First-principles data

* gaseous Cu(triaz), triaz: 1,3-diisopropyltriazenido: ωB97M-V//PBE0-D3(BJ) ground-state 2S+1 1
* OH-terminated amorphous Al₂O₃ (7.2 OH nm⁻²), reaction Si(nPr)Cl3 → Si(nPr)Cl2* + Cl* (Si(nPr)Cl3 = trichloro(propyl)silane), 1.11 nm² cell: HSE06-D3(BJ)//r2SCAN+rVV10 (remark: not checked against measurements; one patch of a glass that a learned potential made; the slab has a lower form) reaction energy with the products still adsorbed, referenced to the separated reactants -0.54 eV